## low-density non-crystalline InGaZnO₄ (mass density 5.53 g/cm³), In atom (bonded to 6 O; 3.56 Å from the defect) at an O vacancy (charge +2; the missing O was bonded to 3 In; nearest metals In at 2.3 Å, In at 2.4 Å, In at 3.0 Å, Ga at 3.5 Å and In at 3.6 Å)
r2SCAN results
remark: not checked against measurements; a learned potential made the glass; includes a lasting rearrangement of the glass; without the cell's charged background, about 0.2 eV higher per unit of positive charge; with the core hole its sign may differ
initial-state ΔBE(In 1s) vs. the In mean in the defect-free film: 0.10 eV
initial-state In 1s core-level shift (CLS) from the same atom's binding energy in the pristine structure: 0.07 eV